Calculated properties

tetragonal Nb3B2 (niobium boride) (space group P4/mbm), Pb(Nb) (12-fold site), 16.7% Pb; LDA; near-Fermi-level density of states (DOS, window half-width ≈ 0.4 eV) 0.482 states/eV per atom